Computed values

When trirutile NiTa2O6 is calculated with DFT (LDA), the low-frequency dielectric constant is 30.3. When NiTa2O6 (P42/mnm) is measured, the static permittivity is 25 (ceramic, microwave frequency).